Computed values

Ru₂Ni₂GeSi in P4mm, fixed Pt₂Ni₂GeSi cell by r²SCAN => product of resistivity and electron mean free path, averaged over directions 20.22 10⁻¹⁶ Ω m², ab-plane ρ × λ 19.88 10⁻¹⁶ Ω m², out-of-plane (c-axis) ρλ product 20.94 10⁻¹⁶ Ω m²
TiIr₂Cu in P4/mmm by PBEsol => product of resistivity and electron mean free path, averaged over directions 9.468 10⁻¹⁶ Ω m², ab-plane ρ × λ 8.153 10⁻¹⁶ Ω m², out-of-plane (c-axis) ρλ product 13.98 10⁻¹⁶ Ω m², VRH Poisson's ratio 0.305, isotropic aggregate V_P 5.283 km s⁻¹, polycrystalline transverse sound velocity 2.798 km s⁻¹
TiAg₂In in P4mm by PBEsol => product of resistivity and electron mean free path, averaged over directions 11.24 10⁻¹⁶ Ω m², ab-plane ρ × λ 10.42 10⁻¹⁶ Ω m², out-of-plane (c-axis) ρλ product 13.32 10⁻¹⁶ Ω m², VRH Poisson's ratio 0.349, isotropic aggregate V_P 4.252 km s⁻¹, polycrystalline transverse sound velocity 2.047 km s⁻¹
W₂RuNi in I4/mmm, fixed W₂RuPt cell by r²SCAN => product of resistivity and electron mean free path, averaged over directions 9.533 10⁻¹⁶ Ω m², ab-plane ρ × λ 8.784 10⁻¹⁶ Ω m², out-of-plane (c-axis) ρλ product 11.49 10⁻¹⁶ Ω m²
ZrAgAl in I4mm by PBEsol => product of resistivity and electron mean free path, averaged over directions 15.83 10⁻¹⁶ Ω m², ab-plane ρ × λ 14.36 10⁻¹⁶ Ω m², out-of-plane (c-axis) ρλ product 19.92 10⁻¹⁶ Ω m², VRH Poisson's ratio 0.294, isotropic aggregate V_P 5.186 km s⁻¹, polycrystalline transverse sound velocity 2.801 km s⁻¹
ZrAgCd2 in P4/mmm by PBEsol => product of resistivity and electron mean free path, averaged over directions 9.480 10⁻¹⁶ Ω m², ab-plane ρ × λ 8.102 10⁻¹⁶ Ω m², out-of-plane (c-axis) ρλ product 14.37 10⁻¹⁶ Ω m², VRH Poisson's ratio 0.356
Pd₂NiSn in P4/mmm by PBEsol => product of resistivity and electron mean free path, averaged over directions 42.68 10⁻¹⁶ Ω m², ab-plane ρ × λ 51.32 10⁻¹⁶ Ω m², out-of-plane (c-axis) ρλ product 31.94 10⁻¹⁶ Ω m², VRH Poisson's ratio 0.322, isotropic aggregate V_P 5.021 km s⁻¹, polycrystalline transverse sound velocity 2.572 km s⁻¹
MgScHf in P3m1 by PBEsol => product of resistivity and electron mean free path, averaged over directions 20.00 10⁻¹⁶ Ω m², ab-plane ρ × λ 17.03 10⁻¹⁶ Ω m², out-of-plane (c-axis) ρλ product 30.71 10⁻¹⁶ Ω m², VRH Poisson's ratio 0.262, isotropic aggregate V_P 4.271 km s⁻¹, polycrystalline transverse sound velocity 2.425 km s⁻¹
CuTaSn in P6₃/mmc by PBEsol => product of resistivity and electron mean free path, averaged over directions 12.54 10⁻¹⁶ Ω m², ab-plane ρ × λ 13.96 10⁻¹⁶ Ω m², out-of-plane (c-axis) ρλ product 10.42 10⁻¹⁶ Ω m², VRH Poisson's ratio 0.420
VTaCB in P-6m2 by PBEsol => product of resistivity and electron mean free path, averaged over directions 15.09 10⁻¹⁶ Ω m², ab-plane ρ × λ 18.45 10⁻¹⁶ Ω m², out-of-plane (c-axis) ρλ product 11.06 10⁻¹⁶ Ω m², VRH Poisson's ratio 0.341
HfTiAl₂ in P4/mmm by PBEsol => product of resistivity and electron mean free path, averaged over directions 9.023 10⁻¹⁶ Ω m², ab-plane ρ × λ 8.412 10⁻¹⁶ Ω m², out-of-plane (c-axis) ρλ product 10.56 10⁻¹⁶ Ω m², VRH Poisson's ratio 0.258, isotropic aggregate V_P 5.532 km s⁻¹, polycrystalline transverse sound velocity 3.159 km s⁻¹
ZrTiSb₂ in R-3m by PBEsol => product of resistivity and electron mean free path, averaged over directions 13.24 10⁻¹⁶ Ω m², ab-plane ρ × λ 13.71 10⁻¹⁶ Ω m², out-of-plane (c-axis) ρλ product 12.38 10⁻¹⁶ Ω m², VRH Poisson's ratio 0.313, isotropic aggregate V_P 4.689 km s⁻¹, polycrystalline transverse sound velocity 2.447 km s⁻¹
AuInSn₂ in P4mm by PBEsol => product of resistivity and electron mean free path, averaged over directions 8.479 10⁻¹⁶ Ω m², ab-plane ρ × λ 7.727 10⁻¹⁶ Ω m², out-of-plane (c-axis) ρλ product 10.53 10⁻¹⁶ Ω m², VRH Poisson's ratio 0.464, isotropic aggregate V_P 2.674 km s⁻¹
NiAu₂In in P4/mmm, fixed PdAu₂In cell by PBEsol => product of resistivity and electron mean free path, averaged over directions 9.348 10⁻¹⁶ Ω m², ab-plane ρ × λ 9.215 10⁻¹⁶ Ω m², out-of-plane (c-axis) ρλ product 9.627 10⁻¹⁶ Ω m²
TaRh₂Ga in P4/mmm by PBEsol => product of resistivity and electron mean free path, averaged over directions 9.188 10⁻¹⁶ Ω m², ab-plane ρ × λ 8.675 10⁻¹⁶ Ω m², out-of-plane (c-axis) ρλ product 10.42 10⁻¹⁶ Ω m², VRH Poisson's ratio 0.305, isotropic aggregate V_P 5.392 km s⁻¹, polycrystalline transverse sound velocity 2.856 km s⁻¹
MgMoAu₂ in P4/mmm by PBEsol => product of resistivity and electron mean free path, averaged over directions 9.677 10⁻¹⁶ Ω m², ab-plane ρ × λ 7.768 10⁻¹⁶ Ω m², out-of-plane (c-axis) ρλ product 19.03 10⁻¹⁶ Ω m², VRH Poisson's ratio 0.352, isotropic aggregate V_P 4.076 km s⁻¹, polycrystalline transverse sound velocity 1.946 km s⁻¹
CaMgAu2 in P4/mmm by PBEsol => product of resistivity and electron mean free path, averaged over directions 9.846 10⁻¹⁶ Ω m², ab-plane ρ × λ 10.77 10⁻¹⁶ Ω m², out-of-plane (c-axis) ρλ product 8.401 10⁻¹⁶ Ω m², VRH Poisson's ratio 0.330, isotropic aggregate V_P 3.369 km s⁻¹, polycrystalline transverse sound velocity 1.699 km s⁻¹
Ta₂MoLi in P4/mmm by PBEsol => product of resistivity and electron mean free path, averaged over directions 8.429 10⁻¹⁶ Ω m², ab-plane ρ × λ 7.982 10⁻¹⁶ Ω m², out-of-plane (c-axis) ρλ product 9.489 10⁻¹⁶ Ω m², VRH Poisson's ratio 0.314, isotropic aggregate V_P 4.375 km s⁻¹, polycrystalline transverse sound velocity 2.278 km s⁻¹
LaRhNiZn in R3m by PBEsol => product of resistivity and electron mean free path, averaged over directions 12.89 10⁻¹⁶ Ω m², ab-plane ρ × λ 10.93 10⁻¹⁶ Ω m², out-of-plane (c-axis) ρλ product 20.10 10⁻¹⁶ Ω m², VRH Poisson's ratio 0.309, isotropic aggregate V_P 3.747 km s⁻¹, polycrystalline transverse sound velocity 1.968 km s⁻¹
TaZnAl₂ in P4/mmm by PBEsol => product of resistivity and electron mean free path, averaged over directions 10.20 10⁻¹⁶ Ω m², ab-plane ρ × λ 10.07 10⁻¹⁶ Ω m², out-of-plane (c-axis) ρλ product 10.47 10⁻¹⁶ Ω m², VRH Poisson's ratio 0.258, isotropic aggregate V_P 5.431 km s⁻¹, polycrystalline transverse sound velocity 3.102 km s⁻¹
ScLiGa₂ in R-3m by PBEsol => product of resistivity and electron mean free path, averaged over directions 17.12 10⁻¹⁶ Ω m², ab-plane ρ × λ 18.95 10⁻¹⁶ Ω m², out-of-plane (c-axis) ρλ product 14.35 10⁻¹⁶ Ω m², VRH Poisson's ratio 0.235, isotropic aggregate V_P 5.094 km s⁻¹, polycrystalline transverse sound velocity 2.996 km s⁻¹
VRuSi in I4mm by PBEsol => product of resistivity and electron mean free path, averaged over directions 10.86 10⁻¹⁶ Ω m², ab-plane ρ × λ 12.95 10⁻¹⁶ Ω m², out-of-plane (c-axis) ρλ product 8.200 10⁻¹⁶ Ω m², VRH Poisson's ratio 0.295, isotropic aggregate V_P 7.066 km s⁻¹, polycrystalline transverse sound velocity 3.808 km s⁻¹
Au2AgZn in P4/mmm by PBEsol => product of resistivity and electron mean free path, averaged over directions 8.817 10⁻¹⁶ Ω m², ab-plane ρ × λ 8.155 10⁻¹⁶ Ω m², out-of-plane (c-axis) ρλ product 10.53 10⁻¹⁶ Ω m², VRH Poisson's ratio 0.418, isotropic aggregate V_P 3.469 km s⁻¹, polycrystalline transverse sound velocity 1.301 km s⁻¹
TaNi2Ga in P4/mmm by PBEsol => product of resistivity and electron mean free path, averaged over directions 7.128 10⁻¹⁶ Ω m², ab-plane ρ × λ 6.018 10⁻¹⁶ Ω m², out-of-plane (c-axis) ρλ product 11.30 10⁻¹⁶ Ω m², VRH Poisson's ratio 0.343, isotropic aggregate V_P 5.021 km s⁻¹, polycrystalline transverse sound velocity 2.457 km s⁻¹
BaCaCuIn in R3m by PBEsol => product of resistivity and electron mean free path, averaged over directions 25.78 10⁻¹⁶ Ω m², ab-plane ρ × λ 22.77 10⁻¹⁶ Ω m², out-of-plane (c-axis) ρλ product 35.07 10⁻¹⁶ Ω m², VRH Poisson's ratio 0.276, isotropic aggregate V_P 2.742 km s⁻¹, polycrystalline transverse sound velocity 1.524 km s⁻¹
HfLi₂ in P6/mmm by PBEsol => product of resistivity and electron mean free path, averaged over directions 12.83 10⁻¹⁶ Ω m², ab-plane ρ × λ 15.73 10⁻¹⁶ Ω m², out-of-plane (c-axis) ρλ product 9.378 10⁻¹⁶ Ω m², VRH Poisson's ratio 0.235, isotropic aggregate V_P 3.575 km s⁻¹, polycrystalline transverse sound velocity 2.104 km s⁻¹
Sc₂InSe in R-3m by PBEsol => product of resistivity and electron mean free path, averaged over directions 17.64 10⁻¹⁶ Ω m², ab-plane ρ × λ 16.53 10⁻¹⁶ Ω m², out-of-plane (c-axis) ρλ product 20.37 10⁻¹⁶ Ω m², VRH Poisson's ratio 0.281, isotropic aggregate V_P 4.844 km s⁻¹, polycrystalline transverse sound velocity 2.671 km s⁻¹
LaPdGaSi in R3m by PBEsol => product of resistivity and electron mean free path, averaged over directions 15.62 10⁻¹⁶ Ω m², ab-plane ρ × λ 13.34 10⁻¹⁶ Ω m², out-of-plane (c-axis) ρλ product 23.77 10⁻¹⁶ Ω m², VRH Poisson's ratio 0.307, isotropic aggregate V_P 4.726 km s⁻¹, polycrystalline transverse sound velocity 2.494 km s⁻¹
Ba2Pt in R-3m by PBEsol => product of resistivity and electron mean free path, averaged over directions 37.61 10⁻¹⁶ Ω m², ab-plane ρ × λ 37.86 10⁻¹⁶ Ω m², out-of-plane (c-axis) ρλ product 37.13 10⁻¹⁶ Ω m², VRH Poisson's ratio 0.297, isotropic aggregate V_P 1.994 km s⁻¹, polycrystalline transverse sound velocity 1.072 km s⁻¹
MgScSe₂ in R-3m by PBEsol => product of resistivity and electron mean free path, averaged over directions 17.54 10⁻¹⁶ Ω m², ab-plane ρ × λ 15.27 10⁻¹⁶ Ω m², out-of-plane (c-axis) ρλ product 24.96 10⁻¹⁶ Ω m², VRH Poisson's ratio 0.252, isotropic aggregate V_P 5.307 km s⁻¹, polycrystalline transverse sound velocity 3.057 km s⁻¹
V₂PtGa in P4/mmm by PBEsol => product of resistivity and electron mean free path, averaged over directions 7.197 10⁻¹⁶ Ω m², ab-plane ρ × λ 6.200 10⁻¹⁶ Ω m², out-of-plane (c-axis) ρλ product 10.61 10⁻¹⁶ Ω m², VRH Poisson's ratio 0.378
CaCu₅ in F-43m, fixed LaCu₅ cell by PBEsol (remark: doubtful: two programs disagree under PBEsol) => product of resistivity and electron mean free path, averaged over directions 12.93 10⁻¹⁶ Ω m²